LiAg2Cl3 [Cmmm]; DFT-r2SCAN; hole mass (harmonic mean over directions): 0.708 m_e; median energy of the optical transitions: 8.753 eV; energy relative to the I4/mmm order: 1.332 meV/atom
Co3Pt2 [P-3m1]; SOGGA11; volume: 13.3 Å³/atom
Cr3Fe5 [Cmmm], +2% biaxial strain in the (001) plane; DFT-PBEsol (remark: doubtful); net magnetic moment: 0.41 μB/atom
YPd2Bi [P4/mmm], P4/mmm order with 67% unlike pairs; DFT-PBEsol; energy relative to the Fm-3m order: 91.00 meV/atom
ScPd2Pb [Fm-3m]; AM05; reflectance at 589 nm: 41.69 %; refractive index at 589 nm: 2.267; extinction coefficient at 589 nm: 2.209; refractive index at 193 nm: 1.155; extinction coefficient at 193 nm: 2.288
Zr5Ni4Al [P4/m], -1.6% uniaxial strain along [110]; DFT-r2SCAN; density of states within about 0.2 eV of the Fermi level: 0.626 states/eV per atom; energy relative to the unstrained cell: 1.898 meV/atom; uniaxial stress, positive in tension: -2.091 GPa
Fe5PtNi6 [Cmmm]; EAM (force field); shear modulus (Hill average): 55.32 GPa; Young's modulus (Hill average): 148.6 GPa; Poisson's ratio (Hill average): 0.343; longitudinal speed of sound in a polycrystal: 4.787 km/s; transverse speed of sound in a polycrystal: 2.337 km/s; elastic Debye temperature: 348.4 K
HfMo3Se2Te6 [P3m1]; DFT (LDA); density of states within about 0.4 eV of the Fermi level: 0.248 states/eV per atom
In4P [P-3m1]; TM; formation energy: 0.01 eV/atom
GdCoPb5 [P4/mmm], +2% biaxial strain in the (001) plane; DFT-PBEsol; lattice constant a: 4.832 Å; lattice constant c: 7.781 Å; density: 11.45 g/cm³; mean distance to the nearest neighbour: 3.008 Å; shortest distance from Gd to its first shell of neighbours: 3.376 Å; longest distance from Gd to its first shell of neighbours: 3.417 Å
Sn2NbS6, two-dimensional crystal; MS0; density of states within about 0.2 eV of the Fermi level: 0.200 states/eV per atom
Nb5Ir7 [Pmm2], +2.4% biaxial strain in the (001) plane; DFT-PBEsol; volume: 15.7 Å³/atom
MgCu5S5Se [P3m1], +1.5% biaxial strain in the (0001) plane; DFT-PBEsol; volume: 18.4 Å³/atom
Ti2SnSSe5 [P3m1], on the lattice of Hf2SnSSe5; evGW0@r2SCAN; theoretical smallest direct gap: 1.136 eV
Ir2Si [Fm-3m]; DFT-HSE06; theoretical band gap: 0.00 eV
BeCaO2 [I-42d]; DFT-PBEsol; shear modulus (Hill average): 51.99 GPa; Young's modulus (Hill average): 137.9 GPa; elastic constant C11: 305.7 GPa; elastic constant C12: 97.20 GPa; elastic constant C13: 99.74 GPa